the reaction Al(CH3)2* → Al(CH3)* + CH3* on Al/Co-terminated CoAl(110) precovered with 14.3 Al per nm², 0.91 nm² cell by harmonic transition-state theory on RPBE//rev-vdW-DF2 (remark: no saddle, as the path falls straight to the products) → log10 of the backward rate constant in s⁻¹ (300 °C, per site at unit coverages) -0.1
α-quartz SiO2 in P3221, Mg on Si's site next to a vacancy of O, net spin 1 μB at charge -1 and 0 μB at charge -2, in a metastable form at charge -2 by HISS (remark: such values missed their lab check) → emission width at 0 K (hole capture at charge -2) 0.71 eV
monoclinic HfO$_{2}$, tungsten–carbon defect pair (W$_{\mathrm{Hf}}$–C$_{\mathrm{O}}$), charge 0, on the O site with 3 Hf at 2.04 to 2.14 Å, atom: C with 1 W at 1.77 Å and 2 Hf at 2.20 to 2.26 Å, part of the defect by r2SCAN ΔSCF (remark: such values missed their lab check) → core-level C 1s binding-energy shift (relative to interstitial C at charge +4) -10.34 eV, initial-state part of the C 1s shift (relative to interstitial C at charge +4) -8.97 eV, final-state (screening) part of the C 1s shift (relative to interstitial C at charge +4) -1.37 eV
zinc-blende GaSb in F-43m, K on Ga's site by r2SCAN+rVV10 → distance from the K atom to its nearest neighbour, Sb (charge 0) 3.04 Å, displacement of the K atom from the lattice site (charge 0) 1.53 Å, distance from the K atom to its nearest neighbour, Sb (charge -1) 3.00 Å, displacement of the K atom from the lattice site (charge -1) 1.51 Å, distance from the K atom to its nearest neighbour, Sb (charge -2) 2.98 Å, displacement of the K atom from the lattice site (charge -2) 1.42 Å